DFT results

BaHfTi2O7 [Imma] | LDA | average volume per atom 11.8 A^3/atom
AlIn₇P₂As₆ [Pm], 6 GPa | PBE+D3 | average volume per atom 25.0 A^3/atom